Simulation summary

Calculations on ScRh2CoB (P4/mmm) with PET-OMat-S (machine-learned potential) yield an elastic constant C44 of 76.44 GPa, an isotropic Poisson ratio (VRH) of 0.272, a speed of sound (longitudinal, polycrystalline) of 6.218 km s⁻¹, a v_t (polycrystal) of 3.482 km s⁻¹ and a θ_D from elastic constants of 487.9 K. As measured, GeS (orthorhombic) has a band gap of 1.6 eV (indirect). With r2SCAN meta-GGA, we obtain for GeS (No. 129) a calculated E_g of 0.87 eV.